DFT results

[rev-vdW-DF2] Nb4Si3GeS4 in I-42m, no. 121: N(E) within ~0.4 eV of EF = 0.463 states/eV per atom